r²SCAN predicts that K₅AuO₂I₂ [Pbam, orthorhombic] has a net magnetization of 0.00 μB/atom.

r²SCAN predicts that CsBeP [C2/m, monoclinic] has a net magnetization of 0.00 μB/atom.

r²SCAN predicts that LaRhIn₂ [Cmcm, orthorhombic] has a net magnetization of 0.00 μB/atom.

optB86b-vdW predicts that SnGeF₄ [C2, monoclinic] has a net magnetization of 0.00 μB/atom.

r²SCAN predicts that Sc₂Ir₅P₂ [P4/mmm, tetragonal] has a net magnetization of 0.00 μB/atom.

r2SCAN+rVV10 predicts that MgTe [Fm3̄m, cubic] has a net magnetization of 0.00 μB/atom.

r²SCAN predicts that δ-TaN [Fm3̄m, cubic] has a net magnetization of 0.00 μB/atom.

GGA-PBE gives SrGa₃Si [I4mm, tetragonal] a net magnetization of 0.00 μB/atom.

r²SCAN predicts that AlGe3Si6 [I-4m2] has a net magnetization of 0.00 μB/atom.

r2SCAN+rVV10 predicts that CsCl-type TlBr [Pm-3m] has a net magnetization of 0.00 μB/atom.

r²SCAN predicts that Mg3Rh5 [Im-3m] (remark: the magnetic order is undecided) has a net magnetization of 0.00 μB/atom.

r²SCAN gives K₂TiH₆ [Fm3̄m, cubic] a net magnetization of 0.00 μB/atom.

r²SCAN gives TiVRu2 [Fm-3m] a net magnetization of 0.00 μB/atom.

r²SCAN gives LiPdSb [F4̄3m, cubic] a net magnetization of 0.00 μB/atom.

r2SCAN+rVV10 predicts that NiSbSe [P2₁3, cubic] has a net magnetization of 0.00 μB/atom.

r²SCAN predicts that NbCo₂Si₂ [I4/mmm, tetragonal] has a net magnetization of 0.00 μB/atom.

r²SCAN gives Zr₃W₂NiSi₃ [Amm2, orthorhombic] a net magnetization of 0.00 μB/atom.

r2SCAN+rVV10 predicts that Cs3SiS3 [C2/m] has a net magnetization of 0.00 μB/atom.

r2SCAN+rVV10 gives AuGaCl4 [Cmcm] a net magnetization of 0.00 μB/atom.

r2SCAN+rVV10 gives MgCd(OH)4 [P-3m1] a net magnetization of 0.00 μB/atom.

r2SCAN+U predicts that MnF₃ [C2/c, monoclinic] has a net magnetization of 1.00 μB/atom.

r²SCAN gives NaYHg2 [Fm-3m] a net magnetization of 0.00 μB/atom.

r²SCAN predicts that TcRu₃B₆ [P3m1, trigonal] has a net magnetization of 0.00 μB/atom.

r²SCAN predicts that ScNiGa5 [P4/mmm] has a net magnetization of 0.00 μB/atom.

GGA-PBEsol gives ScPd5H3 [Amm2] a net magnetization of 0.00 μB/atom.

r2SCAN+rVV10 gives AgSe [R3̄m, rhombohedral] a net magnetization of 0.00 μB/atom.

r2SCAN+rVV10 predicts that CsCl-type TlI [Pm-3m] has a net magnetization of 0.00 μB/atom.

r²SCAN predicts that Sr₆HgRe₁₂O₄₈ [P222, orthorhombic] has a net magnetization of 0.00 μB/atom.

r2SCAN+rVV10 gives NaTl₂GaSb₂ [Ibam, orthorhombic] a net magnetization of 0.00 μB/atom.

r²SCAN gives K₂PtCl₄ [P4/mmm, tetragonal] a net magnetization of 0.00 μB/atom.

HSE predicts that NaSrInO₃ [C2/m, monoclinic] has a net magnetization of 0.00 μB/atom.

r2SCAN+rVV10 predicts that Na4Ba2O [P-3m1] has a net magnetization of 0.00 μB/atom.